First-principles data

[DFT (LDA)] Zr2Zn2AlIn3 (Fmmm) (remark: doubtful: it includes the strain energy of another functional's geometry): energy of mixing from ZrZnAl2 and ZrZnIn2 in the P4/mmm structure = 17.81 meV/atom